First-principles data

Calculations on amorphous 50.4Ga2O3–28.6ZnO–21.1ZrO2 (mol%) with r2SCAN with HSE06's shift (remark: a learned potential made the glass) yield an optical constant n at 633 nm of 1.931.